{"compound": "Al2TeSe", "space_group": "P3m1", "method": "rev-vdW-DF2", "ΔEf [eV atom⁻¹]": -0.5}
{"compound": "Li2PbGeS3Se", "space_group": "Cmm2", "system": "ordering with Cm symmetry, 44% of pairs unlike", "method": "HSE06 hybrid DFT", "total energy with respect to the Cm configuration with 50% unlike-atom pairs [meV atom⁻¹]": 2.180}